| compound | case | theory | remark | In 3d5/2 core ionization energy (relative to the vacuum level of the surface with no adsorbate, calibrated using one experimental peak) [eV] |
|---|---|---|---|---|
| C-type (bixbyite) In$_2$O$_3$(111) without adsorbates | surface In atom (bonded to 5 O, and to Cl of the adsorbate; 1.3 Å below the adsorbate-free surface's top heavy atom) beside intact adsorbed MoO2Cl2, coverage 0.56 × 10¹⁴ cm⁻² | r2SCAN ΔSCF on r2SCAN+rVV10 geometries | its lab check passed, but had no case like this; its calibration, in a metal, may not carry over; at best metastable, as a reacted form is lower | 449.90 |
| fluorinated wurtzite ZnO(10-10), with 11.9 F per nm² | In atom (in C2H6In; bonded to 2 C, and to O and F of the surface) of reacted InMe3 (split into C2H6In (on F and O) and CH3 (on Zn)), coverage 0.75 per nm² | HSE06 ΔSCF on r2SCAN+rVV10 geometries | its lab check passed, but had no case like this; the surface is metastable, as it has a lower form; its calibration, in a metal, may not carry over; other products may be lower | 451.42 |
| hydroxylated monoclinic HfO2(-111), with 2.3 terminal OH and 2.3 bridging OH per nm² | In atom (in C2H6In; bonded to 2 C, and to 2 O of the surface) of the adsorbed product of the step O-H* + InMe3 → O-InMe2* + CH4, coverage 0.76 per nm² | PBEsol ΔSCF on r2SCAN+rVV10 geometries | its lab check passed, but had no case like this; its calibration, in a metal, may not carry over; the product may have lower forms | 449.53 |
| bare InP(110) | surface In atom (bonded to 3 P, and to Cl of the adsorbate; 0.3 Å below the adsorbate-free surface's top heavy atom) beside reacted SiCl4 (split into Cl3Si (on P) and Cl (on In)), coverage 0.68 per nm² | HSE06 ΔSCF on r2SCAN+rVV10 geometries | its lab check passed, but had no case like this; its calibration, in a metal, may not carry over; other products may be lower | 449.27 |